First-principles data

crystal & symmetry & method & result \\
\hline
MoO2Cl2 & C2/m, no. 12 & r2SCAN with independent particles and HSE06's gap & Abbe number V_d 9.9; spread in the absorption edge across light polarizations 0.31 eV; ion-clamped dielectric constant within the independent-particle approximation (IPA) 4.49; theoretical maximum solar cell efficiency for a film 500 nm thick 2.4 %; linear absorption coefficient at a wavelength of 589 nm 0.00 per μm \\
alpha-Hg2MoO4 & - & r2SCAN with independent particles and HSE06's gap & Abbe number V_d 9.7; spread in the absorption edge across light polarizations 0.22 eV; ion-clamped dielectric constant within the independent-particle approximation (IPA) 5.72; theoretical maximum solar cell efficiency for a film 500 nm thick 3.5 %; linear absorption coefficient at a wavelength of 589 nm 0.00 per μm \\
Hg2WO4 & P2_1/c, no. 14 & r2SCAN with independent particles and HSE06's gap & Abbe number V_d 18.1; spread in the absorption edge across light polarizations 0.39 eV; ion-clamped dielectric constant within the independent-particle approximation (IPA) 4.24; theoretical maximum solar cell efficiency for a film 500 nm thick 0.3 %; linear absorption coefficient at a wavelength of 589 nm 0.00 per μm \\
Mg6NbO8 & Cmmm, no. 65 & r2SCAN with independent particles and G0W0's gap & Abbe number V_d 29.8; spread in the absorption edge across light polarizations 1.01 eV; ion-clamped dielectric constant within the independent-particle approximation (IPA) 3.38; theoretical maximum solar cell efficiency for a film 500 nm thick 0.6 %; linear absorption coefficient at a wavelength of 589 nm 0.00 per μm \\
HgSO4 & Cmcm, no. 63 & r2SCAN with independent particles and G0W0's gap & Abbe number V_d 47.4; spread in the absorption edge across light polarizations 0.33 eV; ion-clamped dielectric constant within the independent-particle approximation (IPA) 2.93; theoretical maximum solar cell efficiency for a film 500 nm thick 0.0 %; linear absorption coefficient at a wavelength of 589 nm 0.00 per μm \\
Cs3Ti2O2Br7 & Cmcm & r2SCAN with independent particles and HSE06's gap & Abbe number V_d 15.2; spread in the absorption edge across light polarizations 0.06 eV; ion-clamped dielectric constant within the independent-particle approximation (IPA) 3.38; theoretical maximum solar cell efficiency for a film 500 nm thick 1.7 %; linear absorption coefficient at a wavelength of 589 nm 0.00 per μm \\
Ba3Ti3O6(BO3)2 & P-62m, no. 189 & r2SCAN+rVV10 with independent particles and HSE06's gap & Abbe number V_d 24.4; spread in the absorption edge across light polarizations 0.33 eV; ion-clamped dielectric constant within the independent-particle approximation (IPA) 4.22; theoretical maximum solar cell efficiency for a film 500 nm thick 0.0 %; linear absorption coefficient at a wavelength of 589 nm 0.00 per μm \\
ordered LiTa0.5Nb0.5O3 & R3, no. 146 & r2SCAN with independent particles and HSE06's gap & Abbe number V_d 28.6; spread in the absorption edge across light polarizations 0.06 eV; ion-clamped dielectric constant within the independent-particle approximation (IPA) 4.49; theoretical maximum solar cell efficiency for a film 500 nm thick 0.0 %; linear absorption coefficient at a wavelength of 589 nm 0.00 per μm \\
RbGa3S5 & P2_1/c, no. 14 & r2SCAN+rVV10 with independent particles and HSE06's gap & Abbe number V_d 20.5 \\
GaO & Pnnm, no. 58 & r2SCAN with independent particles and HSE06's gap & Abbe number V_d 15.5; spread in the absorption edge across light polarizations 1.89 eV; ion-clamped dielectric constant within the independent-particle approximation (IPA) 3.96; theoretical maximum solar cell efficiency for a film 500 nm thick 4.1 %; linear absorption coefficient at a wavelength of 589 nm 0.00 per μm \\
Tl4CdNb2O8 & C2/m, no. 12 & r2SCAN with independent particles and HSE06's gap & Abbe number V_d 14.3; spread in the absorption edge across light polarizations 0.34 eV; ion-clamped dielectric constant within the independent-particle approximation (IPA) 4.37; theoretical maximum solar cell efficiency for a film 500 nm thick 1.3 %; linear absorption coefficient at a wavelength of 589 nm 0.00 per μm \\
LiCa3Mg5P5S & P3m1, no. 156 & r2SCAN with independent particles and G0W0's gap & Abbe number V_d 13.8; spread in the absorption edge across light polarizations 0.01 eV; ion-clamped dielectric constant within the independent-particle approximation (IPA) 5.90; theoretical maximum solar cell efficiency for a film 500 nm thick 0.9 %; linear absorption coefficient at a wavelength of 589 nm 0.00 per μm \\
ZnSnO2 & Pbca, no. 61 & r2SCAN with independent particles and HSE06's gap & Abbe number V_d 11.0; spread in the absorption edge across light polarizations 0.61 eV; ion-clamped dielectric constant within the independent-particle approximation (IPA) 4.56; theoretical maximum solar cell efficiency for a film 500 nm thick 2.8 %; linear absorption coefficient at a wavelength of 589 nm 0.00 per μm \\
ordered HgTa0.5Nb0.5O3 & P1, no. 1 & r2SCAN with independent particles and HSE06's gap & Abbe number V_d 18.2; spread in the absorption edge across light polarizations 0.46 eV; ion-clamped dielectric constant within the independent-particle approximation (IPA) 4.35; theoretical maximum solar cell efficiency for a film 500 nm thick 0.0 %; linear absorption coefficient at a wavelength of 589 nm 0.00 per μm \\
Mg3As2I12 & P2/m, no. 10 & r2SCAN with independent particles and HSE06's gap & Abbe number V_d 6.8; spread in the absorption edge across light polarizations 0.17 eV; ion-clamped dielectric constant within the independent-particle approximation (IPA) 5.38; theoretical maximum solar cell efficiency for a film 500 nm thick 5.5 %; linear absorption coefficient at a wavelength of 589 nm 0.00 per μm \\
KLaP2Se6 & P2_1/c, no. 14 & r2SCAN+rVV10 with independent particles and HSE06's gap & Abbe number V_d 9.8 \\